Calculated properties

TiWSi2O8 (space group Imm2, orthorhombic)
functional: r2SCAN
remark: doubtful: the cell and its end members may not have kept one structure
ΔE_mix vs. I41md WSiO4 and I41md TiSiO4: -24.82 meV/atom